Simulation summary

An N atom (in a molecule with no bond to the surface; bonded to 2 C and Si; accepting an H bond from O; one of 3 alike) of intact adsorbed SiH(NMe2)3 on hydroxylated α-Al₂O₃(0001) (15.3 bridging OH/nm²) (adsorbed at an areal density of 0.73/nm²) was studied in HSE06 ΔSCF on r²SCAN+rVV10 geometries (remark: its lab check passed, but had no case like this), where its binding energy Eb of the nitrogen 1s level with respect to the vacuum level of the surface without adsorbates (calibrated to one measured line) equals 402.80 eV.
Within HSE06 ΔSCF on r²SCAN+rVV10 geometries, an N atom (bonded to 2 C and Zr; one of 2 alike) of intact adsorbed Zr(NMe2)4 on bare Ge(100), with buckled dimers (p(2×2)) (coverage 0.78 per nm²) (remark: its lab check passed, but had no case like this) is found to have a binding energy Eb of the nitrogen 1s level with respect to the vacuum level of the surface without adsorbates (calibrated to one measured line) of 402.93 eV.
Within PBEsol ΔSCF on r²SCAN+rVV10 geometries, an N atom (in FN; bonded to F, and to O of the surface) of reacted NF3 (split into FN (on O) and 2 × F (on Zn)) on clean wurtzite ZnO(10-10) (adsorbed at an areal density of 0.75/nm²) (remark: its lab check passed, but had no case like this; other products may be lower; less sure, as electrons probably drifted into a level that the hole pulls down; functionals disagree widely) is found to have a binding energy Eb of the nitrogen 1s level with respect to the vacuum level of the surface without adsorbates (calibrated to one measured line) of 407.60 eV.
Within HSE06 ΔSCF on r²SCAN+rVV10 geometries, an N atom (in C8H26N4Zr; bonded to H, 2 C and Zr; donating an H bond to O; one of 2 alike) of reacted Zr(NMe2)4 (turned into C8H26N4Zr (with H2 from the slab, on O)) on hydroxylated monoclinic HfO2(-111), with 2.3 terminal OH, 2.3 bridging OH and 2.3 H2O per nm² (coverage 0.76 per nm²) (remark: its lab check passed, but had no case like this; other products may be lower) is found to have a binding energy Eb of the nitrogen 1s level with respect to the vacuum level of the surface without adsorbates (calibrated to one measured line) of 404.81 eV.
An N atom (bonded to O, and to Ta of the surface) of intact adsorbed NO on structurally distorted (100)-oriented cubic TaN with a bare surface (adsorbed at an areal density of 0.65/nm²) was studied in RPBE ΔSCF on r²SCAN+rVV10 geometries (remark: its lab check passed, but had no case like this; the thin slab distorts; the surface is metastable, as it has a lower form; the slab is probably too thin, so it may be 0.4 eV off; a bond of the surface opens), where its EB(N 1s) (EF = 0, calibrated to one experimental line) equals 397.60 eV and its nitrogen 1s core-electron binding energy shift (ΔCEBE) from the same level in the substrate equals -0.85 eV.
An N atom (in C11H24N3Zr; bonded to H, 2 C and Zr) of reacted ZrCp(NMe2)3 (turned into C11H24N3Zr (with H from the slab, on O)) on hydroxylated (001) surface of anatase TiO₂ with 4.7 terminal OH groups per nm² (adsorbed at an areal density of 0.78/nm²) was studied in PBEsol ΔSCF on r²SCAN+rVV10 geometries (remark: its lab check passed, but had no case like this; the real surface's full reconstruction is left out; other products may be lower), where its binding energy Eb of the nitrogen 1s level with respect to the vacuum level of the surface without adsorbates (calibrated to one measured line) equals 405.10 eV.
An N atom (in a molecule with no bond to the surface; bonded to 2 C and W; one of 2 alike) of intact adsorbed W(NtBu)2(NMe2)2 on (0001) surface of β-Si₃N₄ with NH₂ and NH coverages of 6.0 and 6.0 nm⁻² (adsorbed at an areal density of 0.67/nm²) was studied in r²SCAN ΔSCF on r²SCAN+rVV10 geometries (remark: its lab check passed, but had no case like this), where its binding energy Eb of the nitrogen 1s level with respect to the vacuum level of the surface without adsorbates (calibrated to one measured line) equals 402.60 eV, its nitrogen 1s core-electron binding energy shift (ΔCEBE) from the same level in the substrate equals 2.18 eV, its ΔBE_initial(N 1s) vs. substrate peak equals 2.04 eV and its N 1s final-state shift vs. the substrate line equals 0.14 eV.
An N atom (in C6H16HfN2; bonded to 2 C and Hf, and to Zr of the surface) of the adsorbed product of the step O-H* + O-Hf(NEtMe)3* → (O)2Hf(NEtMe)2* + HNEtMe (earlier: Hf(NEtMe)4 binds at O-H and loses NEtMe as HNEtMe) on hydroxylated (001) surface of monoclinic ZrO₂ with 7.5 bridging OH groups per nm² (adsorbed at an areal density of 0.93/nm²) was studied in r²SCAN ΔSCF on r²SCAN+rVV10 geometries (remark: its lab check passed, but had no case like this; the product may have lower forms), where its binding energy Eb of the nitrogen 1s level with respect to the vacuum level of the surface without adsorbates (calibrated to one measured line) equals 402.67 eV.
Within RPBE ΔSCF on r²SCAN+rVV10 geometries, a surface N atom (bonded to 5 Ti, and to Al of the adsorbate; level with the adsorbate-free surface's top heavy atom) beside the adsorbed product of the step AlCl3 → AlCl2* + Cl* on bare TiN(100) (coverage 0.86 per nm²) (remark: its lab check passed, but had no case like this; the product may have lower forms) is found to have an EB(N 1s) (EF = 0, calibrated to one experimental line) of 397.00 eV and a nitrogen 1s core-electron binding energy shift (ΔCEBE) from the same level in the substrate of -0.22 eV.
Within PBEsol ΔSCF on r²SCAN+rVV10 geometries, an N atom (in C2H6N; bonded to 2 C, and to 2 Pt of the surface) of the adsorbed product of the step Ti(NMe2)4 → Ti(NMe2)3* + NMe2* on bare Pt(111) (coverage 0.94 per nm²) (remark: its lab check passed, but had no case like this; the program warned about the relaxation's electronic state; the product may have lower forms) is found to have an EB(N 1s) (EF = 0, calibrated to one experimental line) of 398.73 eV.
An N atom (in C12H29N3Ta; bonded to 2 C and Ta, and to Ga of the surface) of the adsorbed product of the step O-H* + Ta(NtBu)(NEt2)3 → O-Ta(NtBu)(NEt2)2* + HNEt2 on OH-terminated amorphous InGaZnO₄ (6.9 OH nm⁻²) (adsorbed at an areal density of 0.86/nm²) was studied in PBEsol ΔSCF on r²SCAN+rVV10 geometries (remark: its lab check passed, but had no case like this; one small patch, and a learned potential made the glass; the surface is metastable, as it has a lower form; the product may have lower forms), where its binding energy Eb of the nitrogen 1s level with respect to the vacuum level of the surface without adsorbates (calibrated to one measured line) equals 403.39 eV.
An N atom (bonded to 2 C and Hf) of intact adsorbed HfCp(NMe2)3 on adsorbate-free Ir (111) facet (adsorbed at an areal density of 0.98/nm²) was studied in PBEsol ΔSCF on r²SCAN+rVV10 geometries (remark: its lab check passed, but had no case like this; partly dissociated, with a bond stretched by over 18%; the hole is probably overscreened in this small cell; a charge-transfer final state, so the main line may lie higher), where its EB(N 1s) (EF = 0, calibrated to one experimental line) equals 397.80 eV.
An N atom (in a molecule with no bond to the surface; bonded to B and 2 C; accepting an H bond from O; one of 3 alike) of intact adsorbed B(NMe2)3 on (101) face of alpha-cristobalite SiO₂ carrying 4.9 hydroxyls per square nanometre as single silanols (adsorbed at an areal density of 0.61/nm²) was studied in PBEsol ΔSCF on r²SCAN+rVV10 geometries (remark: its lab check passed, but had no case like this), where its binding energy Eb of the nitrogen 1s level with respect to the vacuum level of the surface without adsorbates (calibrated to one measured line) equals 404.64 eV.